amorphous In-Ga-Zn oxide (In:Ga:Zn = 5:1:6), In atom (bonded to 6 O; 3.83 Å from the defect) at interstitial H (charge -1; as H on metal; nearest metals Zn at 1.7 Å, Zn at 1.8 Å, Zn at 2.7 Å, Zn at 3.1 Å and Zn at 3.2 Å) by HSE06 on r²SCAN geometries (remark: such values missed their lab check, which had only other elements; a learned potential made the glass; usually not the lowest form at this charge) => C_Q (e²qQ/h) of ¹¹⁵In 206 MHz
amorphous In-Ga oxide (In:Ga = 1:5), In atom (bonded to 5 O; 2.75 Å from the defect) at interstitial H (charge +1; as a hydroxyl; nearest metals Ga at 2.4 Å, Ga at 2.5 Å, In at 2.7 Å, Ga at 2.8 Å and Ga at 3.0 Å) by LAK on r²SCAN geometries (remark: such values missed their lab check, which had only other elements; a learned potential made the glass; the sign means little, as η is near 1) => C_Q (e²qQ/h) of ¹¹⁵In 240 MHz
amorphous ternary oxide containing indium and gallium in a mole ratio of 3 to 1, In atom (bonded to 6 O; 2.89 Å from the defect) at interstitial H (charge -1; as a hydroxyl; nearest metals Ga at 2.5 Å, In at 2.6 Å, In at 2.9 Å, Ga at 3.0 Å and In at 3.1 Å) by HSE06 on r²SCAN geometries (remark: such values missed their lab check, which had only other elements; a learned potential made the glass; metals trap two of the electrons, and in HSE06 such forms are almost never as stable as charge +1; the sign means little, as η is near 1) => C_Q (e²qQ/h) of ¹¹⁵In -161 MHz
InGaZnO<sub>4</sub> (amorphous, quench rate = 3 K/ps), In atom (with a share of the trapped electrons; neighbours O at 2.21, 2.25, 2.28, 2.28 and 2.35 Å; nearest metal Ga at 2.81 Å; 1.78 Å from the defect) at an O vacancy (charge 0; the missing O was bonded to 2 In and 1 Ga; nearest metals Ga at 1.6 Å, In at 1.8 Å, In at 2.4 Å, Ga at 3.3 Å and Zn at 3.4 Å) by r2SCAN (remark: such values missed their lab check, which had only other elements; a learned potential made the glass; the sign means little, as η is near 1) => C_Q (e²qQ/h) of ¹¹⁵In 141 MHz, EFG tensor asymmetry 0.93
amorphous In-Ga-Zn oxide (In:Ga:Zn = 10:1:1), In atom (bonded to 6 O; 3.39 Å from the defect) at an O vacancy holding one H (charge +1; as H on metal; the missing O was bonded to 2 In, 1 Ga and 1 Zn; nearest metals In at 2.1 Å, Zn at 2.2 Å, In at 2.2 Å, Ga at 2.4 Å and In at 3.6 Å) by HSE06 on r²SCAN geometries (remark: such values missed their lab check, which had only other elements; a learned potential made the glass; the sign means little, as η is near 1) => C_Q (e²qQ/h) of ¹¹⁵In -145 MHz
amorphous multicomponent oxide with In, Ga and Zn cations in a mole ratio of 4:1:1, In atom (bonded to 5 O at 2.03 to 2.41 Å), defect-free, quenched sample 3 by r²SCAN with semicore states (remark: such values missed their lab check, which had only other elements; a learned potential made the glass) => C_Q (e²qQ/h) of ¹¹⁵In -345 MHz
amorphous ternary oxide containing indium and zinc in a mole ratio of 2 to 1, In atom (bonded to 6 O at 2.14 to 2.21 Å), defect-free, quenched sample 1 by LAK on r²SCAN geometries (remark: such values missed their lab check, which had only other elements; a learned potential made the glass) => C_Q (e²qQ/h) of ¹¹⁵In -81 MHz
amorphous multicomponent oxide with In, Ga and Zn cations in a mole ratio of 3:1:2, In atom (bonded to 6 O; 3.31 Å from the defect) at interstitial H (charge -1; as H on metal; nearest metals Zn at 1.6 Å, In at 2.1 Å, Zn at 2.6 Å, Zn at 2.7 Å and Zn at 3.1 Å) by HSE06 on r²SCAN geometries (remark: such values missed their lab check, which had only other elements; a learned potential made the glass; usually not the lowest form at this charge) => C_Q (e²qQ/h) of ¹¹⁵In -236 MHz
amorphous multicomponent oxide with In, Ga and Zn cations in a mole ratio of 1:3:2, In atom (bonded to 4 O and 1 H; to 5 O without the defect; 2.06 Å from the defect) at interstitial H (charge -1; as H on metal; nearest metals Zn at 1.6 Å, In at 2.1 Å, Ga at 2.4 Å, Ga at 3.1 Å and Ga at 3.2 Å) by LAK on r²SCAN geometries (remark: such values missed their lab check, which had only other elements; a learned potential made the glass; usually not the lowest form at this charge; includes a lasting rearrangement of the glass) => C_Q (e²qQ/h) of ¹¹⁵In -207 MHz
amorphous In-Ga-Zn oxide (In:Ga:Zn = 3:1:1), In atom (neighbours O at 2.10, 2.14, 2.20 and 2.28 Å; H at 1.81 Å; nearest metal Zn at 2.92 Å; 1.81 Å from the defect) at interstitial H (charge -1; as H on metal; nearest metals In at 1.8 Å, Ga at 1.9 Å, In at 2.8 Å, In at 3.0 Å and In at 3.2 Å) by r2SCAN (remark: such values missed their lab check, which had only other elements; a learned potential made the glass; usually not the lowest form at this charge) => C_Q (e²qQ/h) of ¹¹⁵In -315 MHz, EFG tensor asymmetry 0.31
amorphous multicomponent oxide with In, Ga and Zn cations in a mole ratio of 5:1:3, In atom (bonded to 5 O at 2.05 to 2.28 Å), defect-free, quenched sample 3 by r2SCAN (remark: such values missed their lab check, which had only other elements; a learned potential made the glass) => C_Q (e²qQ/h) of ¹¹⁵In -84 MHz, EFG tensor asymmetry 0.50
amorphous multicomponent oxide with In, Ga and Zn cations in a mole ratio of 4:2:3, In atom (bonded to 5 O at 2.06 to 2.26 Å), defect-free, quenched sample 3 by HSE06 on r²SCAN geometries (remark: such values missed their lab check, which had only other elements; a learned potential made the glass) => C_Q (e²qQ/h) of ¹¹⁵In -220 MHz